First-principles data

Calculations on GaPt2Sc (Fm-3m) with DFT (r2SCAN) yield a lowest Γ-point phonon frequency excluding acoustic modes (imaginary reported as negative) of 57.54 cm-1.

Calculations on Al2CuTi (P4/mmm) with DFT (r2SCAN) yield a lowest Γ-point phonon frequency excluding acoustic modes (imaginary reported as negative) of 166.0 cm-1.